compound; symmetry; functional; volume [Å³/atom]
ordered Mg0.875Zn0.125; C2/m, no. 12; DFT-r2SCAN; 21.3
Sc7Zr2Cl11; Amm2, no. 38; DFT-r2SCAN; 27.2
CsRbCr2F6; I422, no. 97; r2SCAN+U; 16.1
MnCu4Te2; R-3m, no. 166; r2SCAN+rVV10; 17.8